DFT results

PBE+D3(BJ) gives a neutral S-on-Mo antisite (next to 3 S and 3 Se) in Mo2S2SeTe (P3m1) (24-atom cell) a mean radial displacement of the defect's first coordination shell (positive outward) of 0.070 Å and a maximum host-atom displacement of 0.115 Å. RPBE gives a (100) slab of Fe2Co5 (about 8 Å thick ({310} on the underlying cubic axes), with Mn for the outermost Fe) a workfunction of 3.42 eV. AM05 gives HfZr (11-20) (P-6m2, no. 187) (9.5 Å film) a workfunction of 2.55 eV. PBE+D3(BJ) predicts that InGaSe2 (Cm, no. 8) has a formation energy per atom of -0.46 eV atom⁻¹. DFT-PBEsol predicts that the (100) surface of ZrTiGe2Si2 (C2) (10.9 Å film) has a workfunction of 4.08 eV. DFT-PBEsol gives the neutral Cu interstitial (Cu_i) in In2GaSb3 (P3m1, no. 156) (24-atom cell, from the pure elements) an energy of formation of 1.22 eV. PET-MAD-S 1.6 (machine-learned potential) gives Heusler LiPd2Ga (110) (10.5 Å film) a surface energy σ of 1.15 J m-2. revPBE gives a Ni-on-Cu substitution (NiCu) in Be2Cu (Fd-3m, no. 227) (1 in 8) a D(E) averaged from about 0.4 eV below to about 0.4 eV above EF of 0.189 states/eV per atom. r2SCAN+rVV10 gives AlBN2 (R3m, no. 160) a calculated widest band gap in the vicinity of the Fermi level of 3.738 eV and a calculated electronic gap between occupied and empty levels of 3.738 eV. PET-OMAD-S (machine-learned potential) gives the (0001) surface of WRu3 (P63/mmc) (4.3 Å film) a surface energy σ of 2.61 J m-2. DFT-PBE gives MgInAlO4 (11-20) (R3m, no. 160) (6.6 Å film) an electron affinity (EA) of 4.03 eV. PBE+D3(BJ) gives a 2D sheet of Ga3TeSe2 (Cm, no. 8) (1 layer) an ionization potential of 5.63 eV. PET-OMat-S (machine-learned potential) predicts that SnSi4C3Ge2 (100) (I-4m2, no. 119) (6.9 Å film) has a surface energy σ of 1.14 J m-2. r2SCAN+D3(BJ) predicts that AlCu (100) (C2/m, no. 12) (11.3 Å film) (remark: doubtful) has a D(E) averaged from about 0.2 eV below to about 0.2 eV above EF of 0.353 states/eV per atom. DFT-PBEsol predicts that Cd3ZnS2Te2 (Cmm2, no. 35) has a cell volume per atom of 27.6 Å^3/atom. rev-vdW-DF2 gives a 2D sheet of ε-molybdenum trioxide (1 layer) an electron affinity (EA) of 7.02 eV. Experiment gives MoO3 (Pnma) an electron affinity of 6.4 eV. DFT-PBE gives aluminum niobate (AlNbO4) (Cmmm, no. 65) an a-axis lattice constant of 6.434 Å, a length of lattice vector b of 6.592 Å, a c of 2.994 Å, a D_calc of 4.809 g/cm³, a mean distance to the closest neighbouring atom of 1.962 Å and a minimum atomic pair distance r_min of 1.943 Å. SevenNet-l3i5 (machine-learned potential) gives TaNbWSe5S (Cm, no. 8) (remark: doubtful: it includes the strain energy of another functional's geometry) a formation energy per atom of -0.76 eV atom⁻¹. rev-vdW-DF2 predicts that a neutral S-site vacancy (VS) in Ge2STe (R3m, no. 160) (28-atom cell) has a mean radial displacement of the defect's first coordination shell (positive outward) of -0.002 Å and a maximum host-atom displacement of 0.087 Å. vdW-DF-cx gives Sb substituting for Si in Ir4SiGe3 (R3) (1 in 4) (remark: doubtful: the average over energy may be far from the value at the Fermi level itself, and can even change the other way) a D(E) averaged from about 0.4 eV below to about 0.4 eV above EF of 0.252 states/eV per atom. rev-vdW-DF2 gives a 2D sheet of GeBi2S2Te2 (R3m, no. 160) (2 layers) a cleaving energy of 0.35 J m-2. DFT-PBE predicts that a Li-on-Mg substitution (LiMg) in MgFeB4 (P6/mmm, no. 191) (1 in 4) has a D(E) averaged from about 0.4 eV below to about 0.4 eV above EF of 0.450 states/eV per atom, a spin polarization P close to the Fermi level of -21.24 %, a net spin magnetisation per cell of 8.723 μ_B and a maximum local spin moment of 2.115 μ_B. DFT-PBEsol gives TiMoCo (010) (Ima2, no. 46) (11.7 Å film) a workfunction of 3.77 eV. PET-OMat-S (machine-learned potential) gives VCrTe3 (R-3, no. 148) (remark: doubtful: the cell and its end members may not have kept one structure) an energy relative to the composition-weighted average of V2Te3 and Cr2Te3 in their R-3 forms of 0.659 meV/atom.